Simulation summary

r²SCAN+D3(BJ)-ATM predicts that IrLiO2 [P-3m1, No. 164] (remark: without LO-TO splitting) has a top optical phonon of 525 cm⁻¹. DFT (r2SCAN) gives Cd4MgS4Se [R3m] (+1.6% biaxial strain in the (11-20) plane) (remark: without LO-TO splitting) a top optical phonon of 358 cm⁻¹. DFT (LDA) gives AuRaTeF [P4/nmm, No. 129] (remark: without LO-TO splitting) a top optical phonon of 230 cm⁻¹. rVV10 predicts that CdI2-type tin diselenide (remark: doubtful: it relaxed to a cell whose proportions differ from the given one's by over 8%; without LO-TO splitting) has a top optical phonon of 221 cm⁻¹. DFT (r2SCAN) predicts that AlNb2C [R-3m, No. 166] (remark: without LO-TO splitting) has a top optical phonon of 645 cm⁻¹. DFT (r2SCAN) gives Cu2ZnSiO4 [C2/m] (remark: without LO-TO splitting) a top optical phonon of 785 cm⁻¹. DFT (PBEsol) predicts that ZnTiSc2C [P4/mmm, No. 123] (remark: without LO-TO splitting) has a top optical phonon of 549 cm⁻¹. DFT (r2SCAN) gives Sn2LiAgBr6 [R3, No. 146] (remark: without LO-TO splitting) a top optical phonon of 213 cm⁻¹.